Simulation summary

| crystal | symmetry | case | functional | remark | result |
|---|---|---|---|---|---|
| tetragonal PbTiO3 | P4mm | P dopant on a Ti site, site fraction 1/8 | r2SCAN+rVV10 | doubtful: it relaxed to a cell whose proportions differ from the given one's by over 8% | theoretical largest Eg near the Fermi energy 1.944 eV; theoretical HOMO-LUMO gap 0.000 eV |
| Co3Pd intermetallic | P4/mmm | Au dopant on a Pd site, site fraction 1/8 | GGA-PBEsol | - | length of lattice vector a 2.575 Å; c 7.031 Å; average distance from the dopant site to its 12 nearest neighbors 2.636 Å; per-atom volume change ΔV/V0 0.654 % |
| ruthenium platinum nickel silicide (Ru2PtNiSi4) | Amm2 | - | GGA-PBEsol | - | average volume per atom 12.9 Å³/atom |
| Pt4Pd4Zn intermetallic | I4/mmm | (110) facet, 17.4 Å slab | DFT-LDA | - | WF 5.51 eV |
| lanthanum indium carbide (La6In2C) | Fm-3m | - | r²SCAN | - | DOS near EF (about ±0.4 eV) 0.920 states/eV per atom |
| GeO | - | Al substituting for Ge in a sheet, 25% Al | GGA-PBEsol | doubtful | conduction band minimum below the vacuum level 3.34 eV |
| Ba4Mg5Y intermetallic | P4/mmm | (110) facet, 8.7 Å slab | r²SCAN | - | theoretical electronic band gap 0.00 eV |
| La2PdZnAs2O2 | P-4m2 | - | r2SCAN+SOC | - | DOS near EF (about ±0.4 eV) 0.378 states/eV per atom |
| tin silicide (SnSi5) | P1 | - | GW (G0W0@HSE06) | - | theoretical largest Eg near the Fermi energy 0.696 eV; theoretical HOMO-LUMO gap 0.696 eV |
| In8P5As2Sb | Amm2 | neutral P on the In site (site 4 of 4), 32-atom cell, chemical potentials of the pure elements | DFT-LDA | doubtful: it includes the strain energy of another functional's geometry | defect formation energy 2.05 eV |
| manganese cobalt silicide (Mn3Co4Si) | I4/mmm | - | DFT-LDA | - | DOS near EF (about ±0.4 eV) 0.730 states/eV per atom; spin polarization near EF 57.79 %; largest single-site spin moment (m_max) 2.770 Bohr magnetons |
| ZnAlPS | R3m | - | r2SCAN+D3(BJ)-ATM | - | average volume per atom 19.8 Å³/atom |